crystal, space group, system, method, remark, net magnetic moment μ [μB per atom], observed
MoVF6, R-3, +0.75% uniaxial strain along [11-20], HISS, -, 0.62, -
CoRh7, Fm-3m, -, PBEsol, not the ground state, 0.40, -
RuNaF6, R-3, -, BLYP, -, 0.38, -
MoSrF6, P312, +0.8% biaxial strain in the (11-20) plane, HLE17, -, 0.25, -
PdNO2Cl6, Cmmm, at 1.5 GPa, r²SCAN+D3(BJ), -, 0.10, -
In3VNb2Hf6, Cmmm, -, optPBE-vdW, -, 0.12, -
Sn2MoS2Se4, P-3m1, -, LDA (VWN), -, 0.00, -
AlMnF5, Immm, +2.4% biaxial strain in the (100) plane, r2SCAN, -, 0.71, -
Cu2Sb-type manganese aluminum germanide, P4/nmm, -1% uniaxial strain along [001], PBEsol, -, 0.58, "unstrained MnAlGe (Cu2Sb type, P4/nmm): saturation moment per atom = 0.567 μB"
Cu6SiO8, F-43m, -, SCAN, -, 0.40, -
CuCdO2, I-42d, -, r²SCAN+rVV10, -, 0.25, -
Co8N, Fm-3m, +3% shear strain between [001] and [110], PBEsol, -, 1.22, -